Computed values

Crystal, System, Theory, Remark, Result
amorphous In-Ga oxide (In:Ga = 2:1), "In atom (bonded to 6 O; to 5 O without the defect; 3.45 Å from the defect) at an O vacancy with one H 2.8 Å away (charge -1; as H on metal; the missing O was bonded to 2 In and 2 Ga; the metals nearest to the vacant site are In at 1.8 Å, Ga at 1.9 Å, In at 2.2 Å, Ga at 2.5 Å and Ga at 3.6 Å)", HSE06 on r2SCAN geometries, "such values missed their lab check, which had only other elements; a learned potential made the glass; metals trap two of the electrons, and in HSE06 such forms are almost never as stable as charge +1; includes a lasting rearrangement of the glass", C_Q(¹¹⁵In) -219 MHz
amorphous indium-zinc oxide (2:1 In:Zn), "In atom (neighbours O at 2.07, 2.13, 2.17, 2.29 and 2.31 Å; H at 1.87 Å; nearest metal Zn at 3.22 Å; 1.87 Å from the defect) at an O vacancy holding two H (charge 0; as two H on metals; the missing O was bonded to 4 In; nearest metals In at 1.9 Å, In at 2.1 Å, In at 2.4 Å, In at 2.6 Å and In at 3.4 Å)", r2SCAN, "such values missed their lab check, which had only other elements; a learned potential made the glass", C_Q(¹¹⁵In) -197 MHz; asymmetry parameter of the nuclear quadrupole interaction 0.80
amorphous In-Ga-Zn oxide (In:Ga:Zn = 3:2:1), "In atom (bonded to 7 O at 2.10 to 2.62 Å), defect-free, quenched sample 4", r2SCAN with semicore states, "such values missed their lab check, which had only other elements; a learned potential made the glass", C_Q(¹¹⁵In) -339 MHz
amorphous indium gallium zinc oxide with an atomic ratio of In:Ga:Zn = 10:1:1, "In atom (bonded to 6 O; 3.81 Å from the defect) at an O vacancy (charge +2; the missing O was bonded to 2 In and 2 Zn; nearest metals Zn at 2.2 Å, In at 2.3 Å, In at 2.5 Å, Zn at 2.5 Å and In at 3.4 Å)", HSE06 on r2SCAN geometries, "such values missed their lab check, which had only other elements; a learned potential made the glass; the sign means little, as η is near 1", C_Q(¹¹⁵In) -211 MHz